Computed values

Within r2SCAN, PrRhAs (space group I4₁md) is found to have an E_form of -1.23 eV atom⁻¹.
KLaO₂ (space group R3̄m) was studied in HSE06, where its E_form equals -2.69 eV atom⁻¹.
K₂TlBiF₆ (space group P2₁) was studied in r2SCAN+rVV10, where its E_form equals -2.64 eV atom⁻¹.
W2FeNiB2 (space group Pmn21) was studied in r2SCAN, where its E_form equals -0.32 eV atom⁻¹.
Al2SnO5 (space group C2/c) was studied in r2SCAN, where its E_form equals -2.72 eV atom⁻¹.
Be₃TiN₃ (space group P6₃/mmc) was studied in r2SCAN+rVV10, where its E_form equals -1.39 eV atom⁻¹.
Within r2SCAN, K2Ba(O2)2 (space group Ibam) is found to have an E_form of -1.53 eV atom⁻¹.
Co2SiO4 (space group Fd-3m) was studied in r2SCAN+U+rVV10, where its E_form equals -2.04 eV atom⁻¹. In the lab, Co2SiO4 (orthorhombic, Pnma) shows a formation enthalpy of -1411 kJ/mol.
Within r2SCAN, PrFe₂Si₂ (space group I4/mmm) is found to have an E_form of -0.50 eV atom⁻¹.
Cs₃CoCl₅ (space group I4/mcm) was studied in PBE, where its E_form equals -1.62 eV atom⁻¹.
K₂PbNi₂(CN)₄ (space group Fmm2) was studied in r2SCAN, where its E_form equals -0.13 eV atom⁻¹.
Within HSEsol, Cs₂SnI₂Cl₂ (space group Pbam) is found to have an E_form of -1.46 eV atom⁻¹.
Within r2SCAN+rVV10, TiHCl (space group R3̄m) is found to have an E_form of -1.17 eV atom⁻¹.
TiVAlB₆ (space group P6̄m2) was studied in PBE, where its E_form equals -0.59 eV atom⁻¹.
Within r2SCAN+U, β-VO(PO4) (space group Pnma) is found to have an E_form of -2.40 eV atom⁻¹. In experiments on VO(PO4) (phase not stated), the formation enthalpy is -1658.5 kJ/mol (298 K).
Within r2SCAN, LiZrAs2 (space group P4/nmm) is found to have an E_form of -0.93 eV atom⁻¹.
Within r2SCAN, MgTi₂H₆ (space group Immm) is found to have an E_form of -0.42 eV atom⁻¹.
Within r2SCAN+D3, HfNI (space group Pmmn) is found to have an E_form of -1.67 eV atom⁻¹.
Eu₂RhSi (space group Amm2) was studied in PBE, where its E_form equals -0.63 eV atom⁻¹.
LaAgZn₃ (space group Cmcm) was studied in r2SCAN, where its E_form equals -0.32 eV atom⁻¹.
Within r2SCAN, Li3SrOsN3 (space group R-3) is found to have an E_form of -0.55 eV atom⁻¹.
CsKI₂ (space group R3̄m) was studied in r2SCAN+rVV10, where its E_form equals -1.72 eV atom⁻¹.
Ce3TiP5 (space group P63/mcm) was studied in PBE, where its E_form equals -1.30 eV atom⁻¹.
Within r2SCAN, Mn₂RhHg (space group I4/mmm) is found to have an E_form of -0.20 eV atom⁻¹.